DFT (LDA) run on Mo2AsS2 [P-1], neutral S(As) defect, 30-atom host supercell finished: density of states N(E) averaged over approximately EF ± 0.4 eV = 0.348 states/eV per atom
r2SCAN+SOC run on ScPd2Zn3 [P6/mmm], Au(Zn) defect, 1 out of 18 finished: density of states N(E) averaged over approximately EF ± 0.4 eV = 0.507 states/eV per atom